DFT results

PBEsol predicts that the band of the N-H stretch of NH bonded to N and Ru (one mode per cell) at the reacting site after the step O-Ru(EtCp)* + N2H4 → O-Ru(NHNH2)* + EtCpH (earlier: Ru(EtCp)(dmpd) binds at O-H and loses dmpd as Hdmpd; dmpd = 2,4-dimethylpentadienyl) on hydroxylated (101) face of α-cristobalite SiO<sub>2</sub> with 4.9 OH nm⁻² present as single silanols (1.6 nm² cell) (remark: such values missed their lab check in r2SCAN+rVV10; the product may have lower forms) has an ω<sub>harm</sub> of 3281 cm^-1.